Computed values

| crystal | space group | method | maximum acousto-optical figure of merit n⁶p²/(ρv³) for longitudinal sound waves [10⁻¹⁵ s³/kg] | largest Brillouin scattering figure of merit n⁷p²/ρv [10⁻⁹ m² s/kg] | mean refractive index change per unit pressure [10⁻³ per GPa] | stress-optical constant C_max [per TPa] |
|---|---|---|---|---|---|---|
| In2MoO6 | P42/mnm | r2SCAN+rVV10 | 4.75 | 117 | -1.99 | 5.54 |
| MgZn3Se4 | I-42m, No. 121 | r2SCAN+rVV10 | 3.26 | 15.7 | -1.76 | 20.5 |
| Cd3BeTe4 | P-43m, No. 215 | r2SCAN+rVV10 | 16.92 | 140.8 | -1.86 | 42.8 |
| Nd2(CN2)NCl | Cmmm, No. 65 | r2SCAN+rVV10 | 6.46 | 525.3 | 7.54 | 41.9 |
| Cu2MgSiTe4 | I-42m, No. 121 | r2SCAN+rVV10 | 45.00 | 91.9 | -7.68 | 57.3 |
| BaCu2SnSe4 | Ama2, No. 40 | r2SCAN+rVV10 | 56.90 | 1979.7 | 7.50 | 36.7 |
| scheelite ZrGeO4 | - | r2SCAN+rVV10 | 1.26 | 56.9 | -1.15 | 5.18 |
| MgHgSi2P4 | I-4 | r2SCAN+rVV10 | 11.90 | 95.0 | -4.32 | 33.71 |
| Ga4SnSb2Te | I-42m, No. 121 | r2SCAN+rVV10 | 185.40 | 10453 | -69.17 | 17.58 |
| RbAlF4 | P-62m | r2SCAN+rVV10 | 1.46 | 37.1 | 7.18 | 0.76 |
| pyrite-type MgTe2 | - | r2SCAN+rVV10 | 59.21 | 840.3 | 28.04 | 26.1 |
| La8Nb7VO32 | P2, No. 3 | r2SCAN+rVV10 | 6.70 | 237.3 | 7.15 | 13.74 |